Within r²SCAN, BaBiO2Cl (Cmcm) is found to have an electron Fröhlich coupling constant of 3.47, an electron polaron binding energy Ep of 138 meV, an electron polaron mass of 2.2 mₑ, a dimensionless Fröhlich hole–phonon coupling constant of 7.30 and an average LO phonon energy of 39 meV.